Crystal, Symmetry, Method, Remark, Heat of formation [eV atom⁻¹]
Na2LiNbO4, P-6m2, DFT (PBE), -, -1.9
In4Cl3Br, P4/mmm, DFT (LDA), doubtful: it includes the strain energy of another functional's geometry, -0.8
AuIn3As2Se2, P-4m2, DFT (PBEsol), -, -0.2
SrHfSb6, Cm, PET-MAD-S 1.6 (machine-learned potential), -, -0.2